Simulation summary

Calculations on Mg3CrSe4 [Pm-3m] with r²SCAN yield a formation energy of -1.26 eV per atom.

With r²SCAN, we obtain for Co3Cu5 [P4/mmm] (remark: the magnetic order is undecided) a largest site-resolved magnetic moment of 1.92 μ_B, a saturation magnetic polarisation Js of 0.69 T, a spin polarization ratio at the Fermi energy (absolute value) of 37 % and a lowest energy among non-FM spin configurations, referenced to FM of 0.0 meV per magnetic atom.